Calculated properties

1. Ba2CaO9Ti3 (Cmmm): HSE06+D3(BJ)-ATM calculated smallest direct gap 3.410 eV
2. O2Ti (P3_221): PBE0 calculated smallest direct gap 5.708 eV [measured: O2Ti (anatase, I41/amd): smallest direct gap = 3.5 eV]